Simulation summary

formula; system; theory; remark; energy barrier to migrate 10 Å from the most stable site [eV]
interstitial Na atom in low-density a-SiO2; +1 charge state, average over supercells; PBEsol on r²SCAN geometries; "not checked against measurements; the glass is a bond-switching model"; 0.41
single Na impurity atom in glassy SiOₓ with x = 1.5; +1 charge state, average over supercells; r²SCAN+rVV10 on r²SCAN geometries; "not checked against measurements; the glass is a bond-switching model"; 0.43
Y atom inserted into amorphous Si4O5N2; 0 charge state, average over supercells; PBEsol on r²SCAN geometries; "not checked against measurements; a learned potential made the glass; charge or spin leaves the guest in some cells; a lower path may be missing"; 3.15
Al atom inserted into amorphous Na2Si2O5; +3 charge state, average over supercells; HSE06 on r²SCAN geometries; "not checked against measurements; a learned potential made the glass; a lower path may be missing"; 3.81
Cu atom inserted into amorphous Zr2Al2O7; +1 charge state, average over supercells; r²SCAN+rVV10 on r²SCAN geometries; "not checked against measurements; a learned potential made the glass"; 1.51
an extra La atom in amorphous SiO2; charge +1, mean over cells; r²SCAN+rVV10 on r²SCAN geometries; "the same calculation in r2SCAN missed its lab check; a learned potential made the glass; a lower path may be missing; an electronic state is unsure; a saddle is unconfirmed"; 2.83
Ni atom inserted into amorphous SiO2; 0 charge state, average over supercells; HSE06 on r²SCAN geometries; "not checked against measurements; a learned potential made the glass; an electronic state is unsure"; 1.23
additional Ru atom in organosilicate glass (SiCOH) containing one CH3 group for every three Si; 0 charge state, average over supercells; DD-PBE0 on r²SCAN geometries; "not checked against measurements; the glass is a bond-switching model; a saddle is unconfirmed; a lower path may be missing"; 2.17